SCAN run on Al₃PAs₂ [#156], +2.4% biaxial strain in the (0001) plane, other dimensions held finished: computed energy band gap = 1.76 eV
r²SCAN run on Ge3STe2 [Cm] finished: a = 7.779 Å, b-axis lattice constant = 4.068 Å, unit-cell parameter c = 9.874 Å, theoretical density = 5.380 g/cm^3, average nearest-neighbour interatomic distance = 2.634 Å, conventional unit cell angle β = 93.66 deg